TaVO₅ (Pnma) by HSE06 -> theoretical smallest valence-to-conduction band separation at the same k-point 3.56 eV
Cd3ZnSe4 (P-43m) by HSEsol -> magnetization M 0.0 μB per atom
TiMo₂C₂(011̄8) surface (R3̄m) by r²SCAN -> workfunction 3.9 eV
LiBe5NOF12 (C2) by r2SCAN+D3 -> volume per atom 18 Å³ per atom
Rb₂ZnAlAs₂Br (I4̄m2) by r²SCAN -> modulus of rigidity (G) 17 GPa, tensile modulus 43 GPa
MgNiO3 (R-3), temperature: 300 by Boltzmann equation in r2SCAN+U -> r2SCAN+U direction-averaged lattice thermal conductivity κ_L at room temperature 24.5 W m⁻¹ K⁻¹, κ_lat along the lowest-conductivity axis (T = 300 K, BTE, r²SCAN+U) 18.81 W m⁻¹ K⁻¹, ratio of maximum to minimum directional lattice thermal conductivity at room temperature from the Boltzmann transport equation with r2SCAN+U 1.45, average frequency-normalised phonon broadening at room temperature from r2SCAN+U Boltzmann transport calculations 0.72 %, off-diagonal share of the phonon thermal conductivity at room temperature in an r2SCAN+U BTE calculation 1.07 %
ZnAl₂GeN₄ (Pmn2₁) by r²SCAN -> electronic contribution to the dielectric constant from r2SCAN 4.78
AgCu₂Sc₃S₆ (P31m) by r²SCAN -> formation energy -1.4 eV per atom
Ba₅P₄ (Cmce) by r2SCAN+rVV10 -> bulk modulus 39 GPa
TaMo₃(103) surface (P4/mmm) by r²SCAN -> workfunction 4.3 eV
ZnGa₂GeN₄ (Pmn2₁), temperature: 300 by Boltzmann equation in PET-MAD, on a structure that the potential relaxed and DFT didn't -> relative coherence contribution to the lattice thermal conductivity at room temperature (BTE, machine-learned potential) 0.25 %, four-phonon scattering rate normalized to the total rate for heat-carrying phonons at room temperature (BTE with MLP force constants) 3.6 %, phonon mean free path at which the normalized cumulative κ_L reaches 0.5 (BTE with an MLFF, T = 300 K) 502.6 nm, lattice thermal conductivity κ_a at room temperature (Boltzmann transport, ML potential) 90.75 W m⁻¹ K⁻¹, phononic thermal conductivity κ_ph parallel to the crystallographic b axis at room temperature from the BTE with a machine learning potential (MLP) 96.22 W m⁻¹ K⁻¹, phonon thermal conductivity along the c axis at room temperature from the BTE with an ML potential 92.16 W m⁻¹ K⁻¹
SrPd₂Sn (R3̄m) by isotropic Eliashberg theory in r2SCAN -> superconducting critical temperature T_c (isotropic Migdal–Eliashberg, r2SCAN) 0.1 K